AgCu2PS4 [Pmn21], +0.8% biaxial strain in the (001) plane by HSE06 → calculated band-gap energy 2.39 eV